Calculated properties

crystal & symmetry & case & theory & remark & result & experiment \\
\hline
cubic Na₃PSe₄ & I4̄3m, #217 & - & PET-OMAD-S (machine-learned potential) & - & lowest optical phonon at the zone centre (negative if imaginary) 59.02 cm⁻¹ & - \\
orthorhombic AgTlTeO₃ & Iba2, #45 & shear strain of +2.25% between the [100] and [010] directions & GGA-PBE & - & mean electron mass 0.57 m_e & - \\
hexagonal InGaTe₂ & P6̄m2, #187 & - & r²SCAN & doubtful: it includes the strain energy of another functional's geometry & energy of formation -0.4 eV/atom & - \\
GeSb₂SeTe₃ & - & nanosheet, uniaxially strained by +1% along a shortest lattice vector & GGA-PBE & doubtful & electron affinity 5.2 eV & - \\
hexagonal K₃P & P6₃/mmc, #194 & - & TPSS & - & mean electron mass 0.12 m_e & - \\
trigonal Zn₂SeTe & P3m1, #156 & - & LDA & - & shear modulus (Hill average) 27.10 GPa; Young's modulus (Hill average) 71.04 GPa; elastic constant C11 100.7 GPa; elastic constant C12 46.84 GPa; elastic constant C13 36.51 GPa & - \\
tetragonal ZnSn₅O₆ & P4mm, #99 & - & HSE06@PBE & doubtful: the k-points may have missed a band edge, or a crossing of bands & calculated smallest direct gap 2.152 eV & - \\
tetragonal MgFe₃Se₄ & P4̄m2, #115 & spin polarization neglected & PW91 & doubtful: it includes the strain energy of another functional's geometry & energy relative to the ferromagnetic start 232.0 meV per Fe atom & - \\
CuAuRe2O8 & I-4 & - & revPBE & doubtful: it includes the strain energy of another functional's geometry & energy of formation -0.9 eV/atom & - \\
tetragonal GaAlP₂ & P4̄m2, #115 & [100] axis strained uniaxially by -0.8% & r²SCAN+D3(BJ) & - & energy relative to the unstrained cell 0.604 meV/atom; uniaxial stress, positive in tension -1.150 GPa & - \\
rhombohedral Lu₂GaAlO₆ & R3, #146 & - & MACE-MPA-0 (machine-learned potential) & - & volume 11 Å³/atom & - \\
monoclinic Mg₃Zn₅O₈ & Pm, #6 & shear strain of +1.5% between the [001] and [010] directions & PBE0@PBE & - & calculated smallest direct gap 4.009 eV & - \\
hexagonal Ga₂SeS & P6̄m2, #187 & [11̄00] axis strained uniaxially by -2.4% & HSE06@PBE & - & calculated band gap 1.8 eV & - \\
tetragonal CsAgO & I4/mmm, #139 & initial structure: I4̄m2 & GGA-PBEsol & - & energy of formation -0.8 eV/atom & - \\
zinc-blende CuBr & - & (111) biaxial strain, ε = -1% & GGA-PBEsol & - & hole mass (harmonic mean over directions) 0.366 m_e; energy relative to the unstrained cell 1.336 meV/atom; mean in-plane stress, positive in tension -0.730 GPa & unstrained CuBr (F-43m): hole mass 1.4 m_e (from emission band temperature shift, exciton-electron collision emission) \\
monoclinic HfTiGe₂Si₂ & C2, #5 & (001) biaxial strain, ε∥ = +2.4%, ε⊥ = 0 & MACE-MPA-0 (machine-learned potential) & - & energy relative to the unstrained cell 15.85 meV/atom; mean in-plane stress, positive in tension 6.091 GPa & - \\